Simulation summary

LDA gives TlLiO [C2/m] (remark: doubtful: it includes the strain energy of another functional's geometry) an energy difference ΔE with respect to the Pmmn phase of 53.85 meV atom⁻¹.